DFT results

monoclinic (P21/c) Hf0.5Zr0.5O2 with Eu on 12.5% of the cation sites and compensating vacancies on 3.12% of the O sites, stress-free, one quasi-random Hf14Zr14Eu4O62 cell by PBEsol (remark: not checked against measurements) -> one third of the trace of the optical dielectric tensor 5.00